| compound | space group | functional | volume-specific absorption cross-section σ_abs/V of a small sphere in H₂O (400–700 nm) [μm²/μm³] | volume-specific absorption cross-section σ_abs/V of a small sphere in H₂O (700–1350 nm) [μm²/μm³] |
|---|---|---|---|---|
| Ga4La2MgRh3 | P-4m2 | DFT-r2SCAN | 20 | 5.3 |
| B2CCa2Ru2 | C2/m | DFT-r2SCAN | 13 | 7.0 |
| Nb14WAu | Cmmm | DFT-r2SCAN | 13 | 3.4 |
| Sc3PdIn3Ge2 | P-62m | DFT-r2SCAN | 11 | 4.5 |
| Nb3Ni6Ta4 | R-3m | DFT-r2SCAN | 12 | 3.7 |
| Cr4GeInN2 | P-6m2 | DFT-r2SCAN | 12 | 4.8 |
| BaCu3Si2 | C2/m | DFT-r2SCAN | 21 | 7.8 |
| Al7Au2Ca3 | R-3m | DFT-r2SCAN | 16 | 4.9 |
| Ce2Ni3Os | R-3m | DFT-r2SCAN | 10 | 3.2 |
| Y4Ir3Cu | P4/mmm | DFT-r2SCAN | 23 | 5.9 |
| CaY3S4 | I4/mmm | DFT-r2SCAN | 55 | 3.9 |
| NiRhSc6 | I4/mmm | DFT-r2SCAN | 21 | 7.5 |